{"compound": "clean (100) surface of copper", "system": "surface Cu atom (bonded to 8 Cu, and to Br of the adsorbate; level with the adsorbate-free surface's top heavy atom; one of 4 alike) beside reacted HBr (split into Br (on Cu) and H (on Cu)), coverage 0.99 per nm²", "method": "r²SCAN on r²SCAN+rVV10 geometries", "remark": "other products may be lower", "Cu Bader charge (ground state) [e]": 0.10, "q_Bader(Cu) with the core hole (hole charge included) [e]": 0.58}